{"compound": "LiLuPdGe", "space_group": "F-43m", "method": "PBEsol", "heat of formation [eV atom⁻¹]": -0.75}
{"compound": "Cu3Ag3Sn2", "space_group": "Pmm2", "system": "1 + 1 superlattice", "method": "BEEF-vdW", "remark": "doubtful: it includes the strain energy of another functional's geometry", "heat of formation [eV atom⁻¹]": 0.09}
{"compound": "Co4Fe2AlGa", "space_group": "No. 123", "system": "superlattice period 1 + 1", "method": "PET-OMat-S (machine-learned potential)", "heat of formation [eV atom⁻¹]": -0.29}
{"compound": "Li3AgH4S4", "space_group": "P2", "method": "PET-OMat-S (machine-learned potential)", "θD from the mean sound velocity [K]": 232.2}